Calculated properties

## KF(100)/RbTbS2(10-14) junction
r2SCAN+rVV10 with HSE06 band edges results
remark: 4f levels left out
valence offset (film less substrate): -4.23 eV
conduction offset (film less substrate): 1.05 eV

## film of Co3O4(100) on monoclinic Al2O3(100)
r2SCAN+rVV10 results
work of separation: 1.31 J/m²
shortest distance across: 1.88 Å
interface dipole: 0.419 eV

## Im-3m Mo(100) on Fm-3m LiCl(100)
r2SCAN+rVV10 with HSE06 band edges results
remark: this method failed a lab check: a barrier's change between two metals on one substrate
electron barrier: 2.72 eV
hole barrier: 5.17 eV

## Hf4Ir2In5 in P2/m, monoclinic
r²SCAN results
net moment: 0.00 μB/atom